Calculated properties

SevenNet-l3i5 (machine-learned potential) predicts that orthorhombic NdIrInAlGa<sub>3</sub> in Fmmm, orthorhombic (remark: not the ground state) has an average volume per atom of 20 Å³ per atom.
HSE03 gives the tetragonal SrSeO<sub>4</sub>(001) surface in I4<sub>1</sub>/a, tetragonal (slab thickness = 12.1 Å) an ionization energy of 8.3 eV.
hybrid DFT (HSE06) predicts that the hexagonal Nb<sub>4</sub>B<sub>2</sub>SnS(11-20) surface in P-6m2, hexagonal (slab thickness = 6.6 Å) has a computed E<sub>g</sub> of 0.0 eV.
DFT (PBEsol) gives the (11-20) surface of Ti2FeCoSb2 in R3m (4.1 Å film) an E<sub>vac</sub> − E<sub>F</sub> of 4.1 eV.
DFT (PBEsol) gives TaNb2VC2 in P3m1 an average volume per atom of 13 Å³ per atom.
DFT (PBEsol) gives monoclinic SnGeBi<sub>2</sub>Se<sub>5</sub> in Cm, monoclinic an average volume per atom of 28 Å³ per atom.
r2SCAN+SOC gives tetragonal HfRh<sub>4</sub>Zn<sub>2</sub>Ga in P4/mmm, tetragonal a DOS within ~0.4 eV of E<sub>F</sub> of 0.229 states/eV per atom.
PBEsol+DMFT predicts that tetragonal HfVTa<sub>2</sub>Ge<sub>2</sub> in I4mm, tetragonal has a max. long-lived d moment (PM state) of 0.851 μB, a maximum instantaneous local moment of a d shell of 2.090 μB and a mass enhancement m*/m of 1.485.
DD-r2SCANH gives a neutral H interstitial in CdS in R3m (24-atom cell) (remark: doubtful) a net spin magnetic moment per cell of 0.500 μB and a largest single-site spin moment (m<sub>max</sub>) of 0.118 μB.
DFT (r2SCAN) gives the (11-20) surface of Ga3AlP2Sb2 in R3m (6.1 Å film) a surface energy per unit area of 0.6 J m-2.
DFT (r2SCAN) gives the orthorhombic AlVO<sub>4</sub>(110) surface in Cmcm, orthorhombic (slab thickness = 9.1 Å) a CBM depth below vacuum of 6.7 eV.
DFT (PBEsol) predicts that the (11-20) surface of Ir3Si2 in P-3m1 (7.9 Å film) has a DOS within ~0.2 eV of E<sub>F</sub> of 0.584 states/eV per atom.
hybrid DFT (HSE06) gives the (001) surface of Au2Cu in I4/mmm (11.4 Å film) a computed E<sub>g</sub> of 0.0 eV.
DFT (r2SCAN) predicts that the rhombohedral Nb<sub>2</sub>CSb(11-20) surface in R-3m, rhombohedral (slab thickness = 6.5 Å) has a DOS within ~0.2 eV of E<sub>F</sub> of 0.751 states/eV per atom.
hybrid DFT (HSE06) predicts that the orthorhombic V<sub>3</sub>Mo<sub>2</sub>Ru(010) surface in Cmmm, orthorhombic (slab thickness = 6.4 Å) has a computed E<sub>g</sub> of 0.0 eV.
rev-vdW-DF2 gives triclinic Sb<sub>2</sub>SnTe<sub>3</sub>Se<sub>2</sub> in P1, triclinic an average volume per atom of 35 Å³ per atom.
DFT (PBEsol) gives S substituting for Se in Cu5Se2O in P21/m (1 in 8) a DOS within ~0.4 eV of E<sub>F</sub> of 0.381 states/eV per atom.
DFT (r2SCAN) gives the point defect W<sub>Mo</sub> in cubic TaNbMoCr in F-43m, cubic (substitution level 1/8) a lattice parameter along the a axis of 6.314 Å, a mean dopant-site bond length (CN = 8) of 2.742 Å and a ΔV/V (per-atom volumes) of 0.104 %.
PET-MAD-S 1.6 (machine-learned potential) gives orthorhombic Zr<sub>3</sub>S in Cmcm, orthorhombic a ΔH<sub>f</sub> of -0.9 eV per atom.
DFT (PBEsol) predicts that rhombohedral Sc<sub>4</sub>Y<sub>4</sub>As<sub>4</sub>BiSb<sub>3</sub> in R3m, rhombohedral has an elastic Debye temperature θ<sub>D</sub> of 304.6 K.
DFT (PBEsol) predicts that RbKC2 in Pnma has a ΔH<sub>f</sub> of 0.3 eV per atom.
DFT-LDA gives the trigonal SrZnO<sub>2</sub>(10-10) surface in P3<sub>1</sub>21, trigonal (slab thickness = 16.3 Å) an ionization energy of 4.1 eV.
SOGGA gives tetragonal Ti<sub>2</sub>CoZn in P4/mmm, tetragonal a DOS within ~0.2 eV of E<sub>F</sub> of 0.936 states/eV per atom and a ⟨v<sub>F</sub>⟩ of 2.547 10⁵ m/s.
DFT (PBEsol) predicts that the point defect V<sub>Ga</sub><sup>×</sup> in orthorhombic Sr<sub>4</sub>Zn<sub>3</sub>Ga in Pmm2, orthorhombic (supercell size: 32 atoms) has a DOS within ~0.4 eV of E<sub>F</sub> of 0.858 states/eV per atom.